Simulation summary

Q: What does r2SCAN+rVV10 give for the band of the O-H stretch of OH bonded to Si (2 modes per cell) at the reacting site after the step O-H* + O-HfBr3* → (O)2HfBr2* + HBr (earlier: HfBr4 binds at O-H and loses Br as HBr) on amorphous SiO2 with 4.1 OH per nm² (1.5 nm² cell) (remark: such values missed their lab check in r2SCAN+rVV10; one small patch, and a learned potential made the glass; the product may have lower forms)?
A: The harmonic wavenumber (intensity-weighted mean) is 3826 cm-1, the anharmonic wavenumber (Morse estimate) is 3639 cm-1 and the harmonic wavenumber with D in place of H is 2786 cm-1.